DFT results

Au4Ag4Si (I4/mmm) / MACE-MPA-0 (machine-learned potential) (remark: doubtful: it relaxed to a cell whose proportions differ from the given one's by over 8%) / bulk modulus 102 GPa
Cl4 Cu1 Sr1 (I4/mcm) / SevenNet-0 (machine-learned potential) / bulk modulus 34 GPa
As1 In1 K1 (C2/m) / r²SCAN / bulk modulus 27 GPa
Cu4 Ni3 Pt1 (P2/m) / EAM (force field) / bulk modulus 157 GPa
Pd3 Pt3 Si8 (P2/m) / PET-OMat-S (machine-learned potential) / bulk modulus 141 GPa
WTi5ZrN7 (R3m) / SevenNet-l3i5 (machine-learned potential) / bulk modulus 268 GPa
ordered Cd<sub>0.5</sub>Zn<sub>0.5</sub>S<sub>0.75</sub>Te<sub>0.25</sub> (R3m) / Stillinger-Weber (force field) / bulk modulus 84 GPa
WVSi3C5 (P3m1) / PET-OMat-S (machine-learned potential) / bulk modulus 205 GPa
PdNi4Ag (F-43m) / EAM (force field) / bulk modulus 145 GPa
Zn2ScPd3 (P4/mmm) / PET-OMat-S (machine-learned potential) / bulk modulus 123 GPa
Ge1 O4 Ti1 (I-4) / vdW-DF2 / bulk modulus 11 GPa
Ba1 Mg1 Te2 (P4/mmm) / LDA / bulk modulus 39 GPa
C<sub>4</sub>H<sub>6</sub>O<sub>4</sub> (P2<sub>1</sub>/c) / rVV10 / bulk modulus 14 GPa
Ni3 Ti1 (Pmmn) / GGA-PBEsol / bulk modulus 213 GPa
Ge2 Hf2 Pd4 Si2 Zr1 (Immm) / r²SCAN / bulk modulus 172 GPa
Pb1 Pt1 Zr1 (F-43m) / vdW-DF3-opt2 / bulk modulus 130 GPa